First-principles data

[PET-OMat-S (machine-learned potential)] ordered Ti0.25Zr0.75Co in Pmmm, orthorhombic: volume = 15.5 Å³/atom
[HSE06 hybrid DFT] GaAl2As3 in P3m1, trigonal: volume = 22.8 Å³/atom